Calculations on Rb2TaTe3 (#2) with r2SCAN+rVV10 yield an electron mass (at 19° from [1−1−1]) of 1.7 m_e, an electron mass (at 11° from [11−1]) of 2.2 m_e and an electron mass (at 24° from [101]) of 8.0 m_e.
Calculations on margarosanite (Ca2PbSi3O9) with r2SCAN shifted to the HSE06 gap yield an onset of direct absorption at 1 per μm of 5.80 eV, a theoretical onset above band gap of 0.02 eV, an onset of direct absorption at 10 per μm of 6.12 eV, a direct absorption at 589 nm of 0.00 per μm and an efficiency of an ideal solar cell 0.5 μm thick by direct absorption of 0.0 %.
With r²SCAN, we obtain for Tm2CdGe2 (#127) a colour CIELAB (L*) of 75, a colour CIELAB (a*) of -1, a colour CIELAB (b*) of -2 and a colour CIELAB (C*) of 2.
With HSE06, we obtain for LaNi2O4 (#15) a theoretical least direct gap of 2.09 eV.
Calculations on Y5Ir2Au (#140) with r²SCAN yield an electrons per atom (filled shells, Y 4d) of 2.0, a band centre from the Fermi level (filled shells, Y 4d) of -2.19 eV, an electrons per atom (filled shells, Ir 5d) of 8.1, a band centre from the Fermi level (filled shells, Ir 5d) of -2.77 eV, an electrons per atom (filled shells, Au 5d) of 9.6 and a band centre from the Fermi level (filled shells, Au 5d) of -4.83 eV.
With r²SCAN, we obtain for YZr7 (#225) a colour CIELAB (L*) of 79, a colour CIELAB (a*) of 2, a colour CIELAB (b*) of 2 and a colour CIELAB (C*) of 3.
With r²SCAN, we obtain for V3W2Mo3 (#71) a volume of 14.8 Å³ per atom.
Calculations on C2H7NO2S (#14) with r2SCAN+rVV10 yield a mean electron mass of 0.90 electron masses.